DFT results

Q: What does PET-OMat-S (machine-learned potential) give for Nb₃WS₈ (No. 166) (remark: doubtful: it includes the strain energy of another functional's geometry)?
A: The E_mix (ref. NbS₂ and WS₂, both R3̄m) is 0.781 meV/atom.